PET-OMat-S (machine-learned potential) gives NiPdB$_2$ (Pmn2$_1$, #31) (remark: without LO-TO splitting) a highest zone-center phonon frequency of 759 cm⁻¹. PBEsol gives cubic perovskite CsGeBr$_3$ a hole mass (harmonic mean over directions) of 0.032 m_e, a shear modulus (Hill average) of 14.77 GPa, a Young's modulus (Hill average) of 37.40 GPa, an elastic constant C11 of 58.24 GPa and an elastic constant C12 of 10.80 GPa. revPBE gives Mn2SeTe (P-6m2) (+1% biaxial strain in the (11-20) plane) a largest spin moment on one atom of 4.082 μB. PBE gives Hg$_3$Mg$_5$S$_4$Se$_4$ (R3m, #160) (+1.5% (0001) biaxial strain) an energy relative to the unstrained cell of 3.061 meV/atom and a mean in-plane stress, positive in tension of 1.252 GPa. PET-OMat-S (machine-learned potential) predicts that Li$_4$PCl (R-3m, #166) (-4.5% (0001) biaxial strain) has an energy relative to the unstrained cell of 20.52 meV/atom and a mean in-plane stress, positive in tension of -4.336 GPa. PBE predicts that Sn$_2$LaNaO$_6$ (C2/m, #12) (remark: doubtful) has a hole mass (harmonic mean over directions) of 3.106 m_e. PBEsol predicts that Be$_4$TeSe$_3$ (P-43m, #215) has a calculated band gap of 1.85 eV. mBJ gives orthorhombic MgSiN$_2$ (+1.6% (001) biaxial strain, out-of-plane dimension fixed) a hole mass (harmonic mean over directions) of 1.652 m_e. PBE+U predicts that Co$_2$PdF$_6$ (Cmce, #64) has a lattice constant a of 15.47 Å, a lattice constant b of 5.814 Å and a lattice constant c of 5.006 Å. PBE+D3(BJ) gives VAsBr (P3m1) (-1% uniaxial strain along [1-100]) a volume of 19.3 Å³ per atom. PBE+D3(BJ) predicts that trigonal ScTaSe₂Te₂ (P3m1) (uniaxial [112̄0] strain of -1%) (remark: doubtful: the k-mesh, or the interpolation on it, may be too coarse) has a density of states within about 0.2 eV of the Fermi level of 0.644 states/eV per atom. PET-OMat-S (machine-learned potential) gives SnCa$_2$PCl$_3$ (P4/mmm, #123) a volume of 27.3 Å³ per atom.